methyl-terminated amorphous SiO₂ with residual OH (2.8 Si-CH₃ and 1.4 OH per nm²), a model of SiOCH, H2 adsorbed on a full inhibitor layer of (dimethylamino)trimethylsilane (bound by SiMe3(NMe2) + H* → SiC3H9* + C2H7N; 0.7 per nm²), 1.45 nm² surface unit cell, gas-phase pressure of 10 Pa; transition-state theory on r²SCAN+rVV10 (remark: this method missed its lab check on layers' densities and losses; one patch of a glass that a learned potential made; the slab may have a lower form); log10 of the equilibrium fractional coverage by the intact molecule, ignoring reactions (250 °C): -6.7